First-principles data

With ωB97X, we obtain for kesterite Ag2ZnSiS4 a calculated minimum direct energy gap of 7.663 eV. Experimentally, Ag2ZnSiS4 (monoclinic, Pc) has a band gap of 3.28 eV (direct).
Calculations on B11 TiAu [P4/nmm] (+3.38% shear strain between [110] and [001]) with HSE12 (remark: without LO-TO splitting) yield a highest phonon wavenumber at q = 0 (without LO–TO splitting) of 314 1/cm.
With r2SCAN, we obtain for hexagonal Ga2S3 (+2% biaxial strain in the (0001) plane) (remark: doubtful: two programs disagree under PBEsol) an average distance from each atom to its closest neighbor of 2.251 Å and a minimum first-shell coordination distance d_min of Ga of 2.209 Å.
Calculations on WRuNi2 [P4/mmm] with PBEsol yield a direction-averaged resistivity scaling figure of merit (ρ0λ) of 11.23 10⁻¹⁶ Ω m², a ρ0λ within the basal plane of 10.62 10⁻¹⁶ Ω m², a ρλ product along [001] of 12.67 10⁻¹⁶ Ω m², a VRH Poisson's ratio of 0.295, a polycrystalline longitudinal sound velocity of 5.952 km/s and a transverse elastic wave velocity in the polycrystal of 3.208 km/s.